Computed values

CaAu4Ge2 [C2/m, monoclinic]
functional: r²SCAN
electric field gradient Vzz at Ca: 1.34 ×10²¹ V/m²
(Vxx − Vyy)/Vzz at the Ca site: 0.39
absolute value of the nuclear quadrupole coupling constant of calcium: 1.32 MHz
frequency of the uppermost Ca NQR line: 0.279 MHz
electric field gradient Vzz at Ge: 5.49 ×10²¹ V/m²
(Vxx − Vyy)/Vzz at the Ge site: 0.63

Ni9Si2Sb [P4/mmm, tetragonal]
functional: r²SCAN
V/N: 11 Å³/atom

TiPd14Sn [P4/mmm, tetragonal]
functional: r²SCAN
average Bader volume of Ti: 9.5 Å3
average Bader volume of Pd: 15.6 Å3
average Bader volume of Sn: 14.6 Å3

K2Cu3As4O12 [C2/m, monoclinic]
functional: HSE
calculated Eg (direct): 3.68 eV

α-zirconium monosilicide [Pnma, orthorhombic]
functional: r²SCAN
electric field gradient Vzz at Zr: -1.46 ×10²¹ V/m²
(Vxx − Vyy)/Vzz at the Zr site: 0.18
absolute value of the nuclear quadrupole coupling constant of zirconium: 6.20 MHz
frequency of the uppermost Zr NQR line: 1.85 MHz
electric field gradient Vzz at Si: -1.95 ×10²¹ V/m²
(Vxx − Vyy)/Vzz at the Si site: 0.03

indium bismuthide [Immm, orthorhombic]
functional: r2SCAN+rVV10
average Bader volume of In: 25.5 Å3
average Bader volume of Bi: 33.1 Å3

Rb4CeAc3S8 [R-3m]
functional: r2SCAN+rVV10
effective mass of electrons: 15.00 m_0

C18H6Mg3O12 [R-3, rhombohedral]
functional: r2SCAN+rVV10
elastic modulus c15: 5.1 GPa

CrPO4·H2O [C2/c, monoclinic]
functional: r2SCAN+U
μ_Cr: 2.40 μB

LaCeCu2Ge2 [P-3m1]
functional: r²SCAN
V/N: 22 Å³/atom

La2Au5Al3 [Ibam, orthorhombic]
functional: r²SCAN
ε2^inter(3 eV): 7.4
ε2^inter(5 eV): 7.3

La2Ni9Al [Cmmm]
functional: r²SCAN
orbital-resolved DOS at EF for La 5d (eV⁻¹ per La atom): 0.33
orbital-resolved DOS at EF for La 4f (eV⁻¹ per La atom): 0.046
orbital-resolved DOS at EF for Ni 3d (eV⁻¹ per Ni atom): 0.70
orbital-resolved DOS at EF for Al 3p (eV⁻¹ per Al atom): 0.33

CsZn2CrI8 [R-3, rhombohedral]
functional: r2SCAN+U+rVV10
absolute value of the nuclear quadrupole coupling constant of zinc: 8.44 MHz
frequency of the uppermost Zn NQR line: 2.53 MHz
electric field gradient Vzz at Cr: -0.155 ×10²¹ V/m²
(Vxx − Vyy)/Vzz at the Cr site: 0.00
absolute value of the nuclear quadrupole coupling constant of chromium: 0.560 MHz
frequency of the uppermost Cr NQR line: 0.280 MHz

Rb6Cu2O5 [Cm, monoclinic]
functional: r²SCAN
hole mass along an axis tilted 8° from [101]: 6.8 m_0
hole mass along an axis tilted 10° from [10−1]: 40 m_0

NdScSb [I4/mmm, tetragonal]
functional: r2SCAN+rVV10
max. spin moment in a sphere (excl. 4f moments): 0.52 μB

Sr2CuRh3O8 [Cm]
functional: r²SCAN
E_f: -1.5 eV per atom

Y5AgAl2 [I4/mcm, tetragonal]
functional: r²SCAN
orbital-resolved DOS at EF for Y 4d (eV⁻¹ per Y atom): 0.90
orbital-resolved DOS at EF for Ag 4d (eV⁻¹ per Ag atom): 0.030
orbital-resolved DOS at EF for Al 3p (eV⁻¹ per Al atom): 0.26

Sc2AuGa [P4/mmm, tetragonal]
functional: r²SCAN
Fermi-level density of states: 0.66 per eV per atom

Ba2Pd3In5 [Ibam, orthorhombic]
functional: r²SCAN
orbital-resolved DOS at EF for Ba 5d (eV⁻¹ per Ba atom): 0.64
orbital-resolved DOS at EF for Pd 4d (eV⁻¹ per Pd atom): 0.22
orbital-resolved DOS at EF for In 5s (eV⁻¹ per In atom): 0.057
orbital-resolved DOS at EF for In 5p (eV⁻¹ per In atom): 0.60

CaPdPb [Pnma, orthorhombic]
functional: r²SCAN
orbital-resolved DOS at EF for Ca 3d (eV⁻¹ per Ca atom): 0.30
orbital-resolved DOS at EF for Pd 4d (eV⁻¹ per Pd atom): 0.19
orbital-resolved DOS at EF for Pb 6s (eV⁻¹ per Pb atom): 0.038
orbital-resolved DOS at EF for Pb 6p (eV⁻¹ per Pb atom): 0.62

CeSc2I6 [C2/m]
functional: r2SCAN+rVV10
E_f: -1.4 eV per atom

BaPdIn4 [Cmcm, orthorhombic]
functional: r²SCAN
calculated band gap: 0.0 eV

Hf4AuC2Bi [P-6m2, hexagonal]
functional: r²SCAN
R at λ = 450 nm: 40 %
R at λ = 550 nm: 55 %
R at λ = 633 nm: 55 %
R at λ = 650 nm: 55 %

Y2Sc2CSb2 [I4/mmm]
functional: r²SCAN
magnitude of the Sc spin magnetic moment with spin-orbit coupling: 0.17 μB
total spin moment (SOC included): 1.45 μB per formula unit

Sc3Mg3Pd2Au [P-62m, hexagonal]
functional: r²SCAN
Fermi-level density of states: 0.83 per eV per atom

o-MAX TiMo2AlC2
functional: r²SCAN
ε2^inter(3 eV): 17
ε2^inter(5 eV): 12

Sc5PtZn4 [P4/mmm, tetragonal]
functional: r²SCAN
orbital-resolved DOS at EF for Sc 3d (eV⁻¹ per Sc atom): 0.98
orbital-resolved DOS at EF for Pt 5d (eV⁻¹ per Pt atom): 0.20
orbital-resolved DOS at EF for Zn 3d (eV⁻¹ per Zn atom): 0.019

CdZnTe2 [Cm]
functional: GW (G0W0 from r2SCAN)
calculated Eg (direct): 2.04 eV
quasiparticle renormalization factor Z at the VBM: 0.78
CBM quasiparticle weight Z: 0.80
calculated Eg^SOC: 1.79 eV
calculated min. direct gap (incl. SOC): 1.79 eV

Cs2Rb3F5 [C2/m, monoclinic]
functional: r²SCAN
calculated band gap: 6.0 eV

Tb2ErIn3Te6 [C2/m, monoclinic]
functional: r2SCAN+rVV10
Fermi-level DOS including spin-orbit effects: 0.019 per eV per atom

Sr5LaN4 [C2/m, monoclinic]
functional: r²SCAN
V/N: 24 Å³/atom

Fe13Ge2 [P-1, triclinic]
functional: r²SCAN
shear modulus μ: 75.5 GPa
Young's modulus E: 196 GPa
Poisson coefficient: 0.30
theoretical density: 8.07 g/cm^3
K: 159 GPa
AU: 1.5